Computed values

Nitrogen-site carbon in chalcopyrite beryllium silicon nitride was studied in r2SCAN with HSE06 band edges, where its acceptor ionization energy (-1/0) equals 2.30 eV and its charge-state transition level (-1/0) under the CBM equals 2.56 eV.